First-principles data

Formula & System & Theory & Remark & Result \\
\hline
the reaction WOI4* → WOI3* + I* on W(110) & - & harmonic transition-state theory on r2SCAN+rVV10//rev-vdW-DF2 & the same calculation in rev-vdW-DF2 missed its lab check on barriers; a reactant or product has no intact minimum & lg(k_rev/s⁻¹) at 300 °C, site-normalised, unit coverages 2.8 \\
HfO2(001) (monoclinic, clean surface) & surface O atom (bonded to 3 Hf; 2.5 Å below the adsorbate-free surface's top heavy atom) beside reacted H2O (split into OH (on Hf) and H (on O)), areal coverage of 0.95 per square nanometer & r2SCAN ΔSCF on r2SCAN+rVV10 geometries & its lab check passed, but had no case like this; the surface is metastable, as it has a lower form; other products may be lower & O 1s core ionization energy (relative to the vacuum level of the surface with no adsorbate, calibrated using one experimental peak) 535.74 eV; EB(O 1s) − EB(substrate O 1s) -0.30 eV; O 1s CLS in the initial-state approximation, relative to the substrate peak -0.24 eV; final-state component of the O 1s CLS (referenced to the substrate line) -0.06 eV \\
gaseous CuCl(OH)⁺ & triplet, cation of: chloro(hydroxo)copper & ωB97X-D3(BJ) & a ground state's spin is unsure & zero-point vibrational energy (ZPVE) 0.321 eV \\
the gas-phase ligand exchange Cu(P(CH3)3)Cp + AlH3 → CuH(P(CH3)3) + AlH2Cp & - & ωB97M-V on a saddle from the learned potential OrbMol-v2 & not checked against measurements; DFT didn't confirm this saddle & electronic energy of the transition state for step 1 of 2 on the singlet pathway relative to the separated reactants -64.2 kJ mol⁻¹ \\